Calculated properties

| Compound | Symmetry | Theory | Stiffness coefficient c$_{11}$ [GPa] | Stiffness coefficient c$_{12}$ [GPa] | Stiffness coefficient c$_{13}$ [GPa] | Stiffness coefficient c$_{33}$ [GPa] | Stiffness coefficient c$_{44}$ [GPa] | Stiffness coefficient c$_{66}$ [GPa] |
|---|---|---|---|---|---|---|---|---|
| MgAg2Au5 | I4/mmm | r2SCAN meta-GGA | 154 | 110 | 115 | 157 | 43.7 | 33.7 |
| tetragonal Co$_{4}$NiPt$_{5}$ | P4/mmm, #123 | r2SCAN meta-GGA | 448 | 88.9 | 165 | 316 | 122 | 40.7 |